Calculated properties

DFT-r2SCAN predicts that I-exposed Si(001) with incorporated In at Δμ_I = −0.76 eV has a surface energy of 1.13 J/m², a mean surface stress of -0.545 N/m, a distance to a phase boundary of 0.23 eV and a segregation energy of -1.62 eV.